Calculated properties

the reaction SiH3N(C(CH3)(NCH(CH3)2))(CH(CH3)2)* → iPr-amd* + SiH3* on Cu(111), iPr-amd: N,N'-diisopropylacetamidinate by rev-vdW-DF2 (remark: this method missed its lab check) -> saddle-point energy with respect to the gaseous reactant -0.41 eV